Q: What does PBEsol give for the (11-20) surface of SrMg2Rh in R3m (9.2 Å film)?
A: The vacuum work function is 3.25 eV.

Task: estimate the PBEsol result for a Ti2Ge(101) slab in I4/mcm, no. 140 (7.8 Å thick).
Answer: vacuum work function 3.74 eV